Computed values

Co1 Fe1 Ni1 Pt1 (Pmm2, no. 25)
functional: PET-OMat-S (machine-learned potential)
compression modulus: 177 GPa

Ge3 Ru4 Si1 (R3, no. 146), Co replacing Ru (next to 6 Ge, 6 Ru and 1 Si), 1 in 16
functional: r²SCAN
remark: doubtful: the moment doesn't fit the electron count, so bands are partly filled on this k-mesh
total spin moment per cell: 1.527 μ_B
maximum local spin moment: 1.344 μ_B

As2 Cu4 Sr1 (R3̄m, no. 166), neutral Sr vacancy, 28-atom cell
functional: r²SCAN
density of electronic states g(E) within roughly 0.4 eV on either side of the Fermi level: 0.218 states/eV per atom

Ge1 O4 Sn1 (P2/c, no. 13)
functional: GGA-PBE
a: 4.608 Å
unit cell dimension b: 5.593 Å
unit-cell parameter c: 5.056 Å
crystallographic density D_x: 6.514 g/cm3
mean NN distance: 1.934 Å
angle between the a and c axes of the conventional cell: 92.53 deg

(010)-oriented Mo1 W1 surface (Cmmm, no. 65), 6.8 Å film
functional: GGA-PBE
density of electronic states g(E) within roughly 0.2 eV on either side of the Fermi level: 0.908 states/eV per atom

Al1 La1 O3 (Cmcm, no. 63)
functional: GGA-PBEsol
a: 12.19 Å
unit cell dimension b: 7.029 Å
unit-cell parameter c: 10.17 Å

Al2 Ga1 In1 O6 (R3, no. 146), neutral Ga vacancy, 40-atom cell
functional: GGA-PBE
computed max. energy gap near E_F: 2.940 eV
computed energy of the lowest unoccupied state relative to the highest occupied state: 0.000 eV

Al1 Mo2 W1 (Imm2, no. 44)
functional: PW91
computed band gap: 0.0 eV